Computed values

Within DD-RSH-CAM, zirconium-site barium (Ba_Zr) in monoclinic zirconia is found to have a distance from the Ba atom to its nearest neighbour, O (charge -1) of 2.37 Å, a displacement of the Ba atom from the lattice site (charge -1) of 0.44 Å, a distance from the Ba atom to its nearest neighbour, O (charge -2) of 2.34 Å and a displacement of the Ba atom from the lattice site (charge -2) of 0.23 Å.